Calculated properties

Li2Hg (No. 180); r2SCAN; magnetic moment: 0.00 μB/atom